Simulation summary

crystal  symmetry  system  functional  remark  result
Gd6IrO12  R-3  (11-20) slab, Gd-terminated, with O beneath  r²SCAN  -  out-of-plane displacement of outer gadolinium atoms (positive away from the slab centre) -0.20 Å
MnSn4Te5  I4  (110) surface, ending in Sn over Te, from the bulk band edges  HSE06  -  E_vac − E_VBM 4.25 eV
chalcopyrite BeSiAs2  I-42d  Si vacancy  r2SCAN with HSE06 band edges  further charges may be stable  PL FWHM (300 K, hole capture, initial charge -2) 0.21 eV
HgBeS2  I-42d  (102) slab, S-terminated, with Hg2Be2S2 beneath, from the bulk band edges  HSE06  -  E_vac − E_VBM 6.62 eV
GaN  -  S-on-N substitution paired with a B-on-Ga substitution  HSE06  -  pair binding energy for B(Ga)⁰ + S(N)⁺ -> (B(Ga)-S(N))⁺ (positive if bound) 0.80 eV
L12 Ni3In  -  (110) slab, NiIn-terminated, with 2 Ni beneath and, on the other side, terminated by 2 Ni, with NiIn beneath  r²SCAN  -  mean surface excess energy per unit area 1.83 J m⁻²; directionally averaged mean tensile surface stress f 1.3 N/m
PrErH2Cl4  P-6m2  Mg-on-Er substitution  r2SCAN+rVV10 with HSE06 band edges  4f levels left out  (+/−) thermodynamic transition level above the valence band edge 2.22 eV; (+/−) thermodynamic transition level below the conduction band edge 2.77 eV
CuHg2BS4  I-4  Cu vacancy, in the growth that favours it most  r2SCAN with HSE06 band edges  -  defect formation energy at the valence band maximum (q = +1) 1.45 eV; defect formation energy at the valence band maximum (q = 0) 0.89 eV; defect formation energy at the valence band maximum (q = -1) 0.92 eV
half-Heusler TiCoSb  F-43m  interstitial H, in the growth that favours it most  r2SCAN with HSE06 band edges  -  formation energy with the Fermi level at midgap 1.32 eV
AgCuCdSiSe4  I-4  Cd antisite on the Ag site  HSE06  -  (+/0) thermodynamic transition level above the valence band edge 1.36 eV; (+/0) thermodynamic transition level below the conduction band edge 0.01 eV
AuGaS2  Cc  S vacancy, site 4a at 0.26 0.17 0.77  r2SCAN with HSE06 band edges  further charges may be stable  (0/−) thermodynamic transition level above the valence band edge 1.48 eV; (0/−) thermodynamic transition level below the conduction band edge 0.66 eV
ScCrS3  R-3  (0001) surface, ending in Sc over 3 S  r²SCAN  -  out-of-plane displacement of outer scandium atoms (positive away from the slab centre) -1.95 Å
ordered Hg0.25Cd0.75Te  P-43m  F-on-Te substitution  r2SCAN+rVV10 with HSE06 band edges  -  (+/−) thermodynamic transition level above the valence band edge 0.80 eV; (+/−) thermodynamic transition level below the conduction band edge 0.32 eV
CuAuIn2S4  Fmm2  Mg on Cu's site  r2SCAN with HSE06 band edges  -  (+/0) thermodynamic transition level above the valence band edge 1.73 eV; (+/0) thermodynamic transition level below the conduction band edge 0.02 eV
CdBeS2  I-42d  F-on-S substitution, in the growth that favours it most  r2SCAN with HSE06 band edges  further charges may be stable  defect formation energy at the valence band maximum (q = +1) -0.18 eV; defect formation energy at the valence band maximum (q = 0) 2.11 eV; defect formation energy at the valence band maximum (q = -1) 4.33 eV; defect formation energy at the valence band maximum (q = -2) 8.78 eV
Ca2InGaN2  P4mm  (001) surface, ending in Ca over N and In  r²SCAN  -  E_vac − E_F 2.13 eV
FeAl3  P42/mnm  C-on-Al substitution, site 4c at 0 0.5 0, in the growth that favours it most  r2SCAN with HSE06 band edges  -  defect formation energy at the valence band maximum (q = +1) 2.75 eV; defect formation energy at the valence band maximum (q = 0) 3.40 eV; defect formation energy at the valence band maximum (q = -1) 4.36 eV
Mg4VO5  I4/m  (110) slab, MgO-terminated, with MgO and VO beneath  r2SCAN+U  -  out-of-plane displacement of outer magnesium atoms (positive away from the slab centre) -0.08 Å; out-of-plane displacement of outer oxygen atoms (positive away from the slab centre) -0.01 Å
h-BN  -  interstitial H paired with a N antisite on the B site  PBE0  the host may rearrange around N_B(-1)  pair binding energy for N(B)⁻ + H(i)⁻ -> (N(B)-H(i))²⁻ (positive if bound) 1.78 eV
Sn2H3CPO3Cl2  P-1  (010) slab, H-terminated, with H, HC and SnPOCl beneath, from the bulk band edges  r2SCAN+rVV10  -  electron affinity (EA) 2.11 eV
Zr3GaC2  P63/mmc  dilute As solute  r²SCAN  it replaces Ga  ΔH_sol at saturation -0.22 eV; volume change of the host lattice -3.3 Å³ per solute atom
Ba3TiS5  I4/mcm  N-on-S substitution, site 16l at 0.15 0.65 0.35, in the growth that favours it most  r2SCAN+rVV10 with HSE06 band edges  -  formation energy with the Fermi level at midgap 2.19 eV
InGaZnO4  P2/m  Zn vacancy paired with a N-on-O substitution, an ordered alloy  HSE06  the host may rearrange around N_O–v_Zn(+5); N_O–v_Zn(+5) may not be converged; N_O–v_Zn(+3) can rearrange into a lower defect; the host may rearrange around N_O–v_Zn(+3); N_O–v_Zn can rearrange into a lower defect  (5+/3+) thermodynamic transition level above the valence band edge 0.47 eV; (5+/3+) thermodynamic transition level below the conduction band edge 2.51 eV
ordered AgGaTe0.5Se1.5  C2  (20-1) slab, Se-terminated, with Ga beneath, from the bulk band edges  r2SCAN+rVV10  -  electron affinity (EA) 4.72 eV